DFT results

Within PBEsol, BaZn$_{2}$Si$_{2}$ [P$\bar{3}$m1] (remark: without LO-TO splitting) is found to have a highest optical phonon frequency at Γ of 282 cm-1.

Within PBEsol, Mg$_{3}$Hg$_{3}$Se$_{4}$Te$_{2}$ [P3m1] (remark: without LO-TO splitting) is found to have a highest optical phonon frequency at Γ of 277 cm-1.

Within r2SCAN, LuZnPO [R$\bar{3}$m] (-1.6% [1$\bar{1}$00] uniaxial strain) (remark: without LO-TO splitting) is found to have a highest optical phonon frequency at Γ of 490 cm-1.

Within r2SCAN, Cd2Pb2ZnSe5 [R3m] (remark: without LO-TO splitting) is found to have a highest optical phonon frequency at Γ of 205 cm-1.

Within PBEsol, Ba$_{2}$RuRhSn$_{2}$ [P$\bar{4}$m2] (remark: without LO-TO splitting) is found to have a highest optical phonon frequency at Γ of 210 cm-1.

TiCrNiAl [F$\bar{4}$3m] (+1.2% [001] uniaxial strain) was studied in PBEsol (remark: without LO-TO splitting), where its highest optical phonon frequency at Γ equals 334 cm-1.

Within r2SCAN, InGa3Sb4 [P3m1] (remark: without LO-TO splitting) is found to have a highest optical phonon frequency at Γ of 215 cm-1.

Zr$_{2}$BiSb [R3m] (-0.75% [0001] uniaxial strain) was studied in PBEsol (remark: without LO-TO splitting), where its highest optical phonon frequency at Γ equals 221 cm-1.